Calculated properties

r2SCAN meta-GGA predicts that tetragonal Eu₂IrH₅ in I4mm, No. 107 has a cell volume per atom of 13.2 Å³/atom. r²SCAN+U gives cubic Sr₂MnTiO₆ in Pm3̄m, No. 221 a cell volume per atom of 11.5 Å³/atom. r²SCAN+U+rVV10 gives triclinic C₁₂H₂₀Ca₂CuN₆O₂₂ in P1̄, No. 2 a cell volume per atom of 9.3 Å³/atom. r2SCAN meta-GGA predicts that orthorhombic La₅Ag₂C₂ in Pbam, No. 55 has a cell volume per atom of 27.3 Å³/atom. r2SCAN meta-GGA gives TmAl3C3 in P63/mmc a cell volume per atom of 12.2 Å³/atom. r2SCAN meta-GGA gives GaNbS2 in P-6m2 a cell volume per atom of 18.5 Å³/atom. r2SCAN meta-GGA predicts that HfIrGa in Pnma has a cell volume per atom of 16.9 Å³/atom. r2SCAN meta-GGA gives ErCu2Si2 in I4/mmm a cell volume per atom of 15.3 Å³/atom. r²SCAN+rVV10 predicts that monoclinic NaLiTlCl₃ in P2₁/m, No. 11 has a cell volume per atom of 25.2 Å³/atom. r²SCAN+rVV10 gives tetragonal ordered Cs₀.₅Rb₀.₅YbP in P4mm, No. 99 a cell volume per atom of 32.5 Å³/atom. r²SCAN+U predicts that rhombohedral Cs₂MgMnF₆ in R3m, No. 160 has a cell volume per atom of 16.6 Å³/atom. r2SCAN meta-GGA predicts that hexagonal BaAg₆Sn₄ in P6̄m2, No. 187 has a cell volume per atom of 23.2 Å³/atom. r2SCAN meta-GGA gives rhombohedral Y₈PtP₃Se₄ in R3̄m, No. 166 a cell volume per atom of 23.7 Å³/atom. r²SCAN+rVV10 predicts that monoclinic C₁₄H₁₄MnN₁₀ in P2₁/c, No. 14 has a cell volume per atom of 10.0 Å³/atom. r2SCAN meta-GGA gives orthorhombic NiRu₂Pt in Pmm2, No. 25 a cell volume per atom of 13.3 Å³/atom. r2SCAN meta-GGA gives K3V5S10 in P1 a cell volume per atom of 21.7 Å³/atom. r2SCAN meta-GGA gives orthorhombic CaLaZn₃ in Cmcm, No. 63 a cell volume per atom of 24.2 Å³/atom. r2SCAN meta-GGA predicts that Zr4Ru7As6 in Im-3m has a cell volume per atom of 15.8 Å³/atom. r2SCAN meta-GGA gives hexagonal lanthanum disilicide (LaSi₂) in P6/mmm, No. 191 a cell volume per atom of 21.7 Å³/atom. r2SCAN meta-GGA gives tetragonal CaNb₂Ru₃ in P4/mmm, No. 123 a cell volume per atom of 17.2 Å³/atom. r2SCAN meta-GGA gives rhombohedral Ca₂YRh₉ in R3̄m, No. 166 a cell volume per atom of 17.1 Å³/atom. r²SCAN+rVV10 gives monoclinic SeBrCl₃ in Cc, No. 9 a cell volume per atom of 27.3 Å³/atom. r²SCAN+rVV10 gives tetragonal ZrP₂Se₆ in P4₂/m, No. 84 a cell volume per atom of 27.0 Å³/atom. r²SCAN+rVV10 predicts that hexagonal Rb₆ZnTe₄ in P6₃mc, No. 186 has a cell volume per atom of 42.5 Å³/atom.